Simulation summary

We ran HSE06 ΔSCF on r²SCAN geometries on a N self-interstitial in wurtzite gallium mononitride (charge +3, atom: Ga with 3 N at 1.87 to 1.88 Å, 2.5 Å from the defect) (remark: such values missed their lab check, which had only other elements) and found that its E_B(Ga 2p) − E_B(Ga 2p, perfect crystal) is 2.11 eV. We ran LAK ΔSCF on r²SCAN geometries on a Ga atom (neighbours O at 1.83, 1.85 and 1.87 Å; H at 1.63 Å; nearest metal Ga at 3.10 Å; 1.63 Å from the defect) at an O vacancy holding one H (charge +1; as H on metal; the missing O was bonded to 1 Ga and 2 Zn; nearest metals Ga at 1.7 Å, Zn at 1.8 Å, Zn at 2.4 Å, Zn at 3.3 Å and Zn at 3.4 Å) in amorphous InGaZnO4 with a low mass density of 5.53 g cm⁻³ (remark: not checked against measurements; a learned potential made the glass; without the cell's charged background, about 0.2 eV higher per unit of positive charge) and found that its Ga 2p XPS binding energy shift vs. the mean over Ga atoms in the defect-free film is 0.48 eV. When Si on In's site in CuAu-I ordered InGaAs2 (space group P-4m2) (In and Ga in alternate (001) planes (the real alloy is mostly random), charge +1, atom: Ga with 4 As at 2.46 to 2.55 Å, 4.1 Å from the defect) is calculated with HSE06 ΔSCF on r²SCAN geometries (remark: such values missed their lab check, which had only other elements; one k-point can split like atoms by about 0.3 eV), the E_B(Ga 2p) − E_B(Ga 2p, perfect crystal) is 0.27 eV. We ran LAK ΔSCF on r²SCAN geometries on the nearest metal to an H on metal at an O vacancy holding one H (charge +1) in Ga2O3 (amorphous) (remark: not checked against measurements; a learned potential made the glass; without the cell's charged background, about 0.2 eV higher per unit of positive charge; some sites include a lasting rearrangement of the glass) and found that its Ga 2p XPS binding-energy shift from the element's average in the defect-free film (mean over 12 Ga-occupied sites) is 0.19 eV, its ΔE_B(Ga 2p) relative to the Ga average in the defect-free film (minimum of 12 Ga sites) is -0.30 eV, its Ga 2p binding energy minus its mean over Ga atoms in the defect-free film, highest of 12 sites where the atom in question is Ga is 0.66 eV, its average Ga 2p binding energy of the 5 sites bonded to 3 O and 1 H minus the average for Ga in the defect-free film is 0.08 eV and its average Ga 2p binding energy of the 7 sites bonded to 4 O and 1 H minus the average for Ga in the defect-free film is 0.26 eV.